Formula  Case  Method  Remark  Net Bader charge per area of the lower Cu [e/nm²]  Net Bader charge per area of the W [e/nm²]  Net Bader charge per area of the upper Cu [e/nm²]
structure with 2 atomic layers of bcc tungsten (110) sandwiched between fcc copper (111) leads  stacking sequence from the bottom, 9:7:9 surface-cell match, coherency strain at most 1.7%, relative azimuthal rotation of close-packed rows between neighbours 7° then 7°, untwinned leads of identical orientation  r2SCAN meta-GGA  an idealized interface  -2.1  4.1  -2.1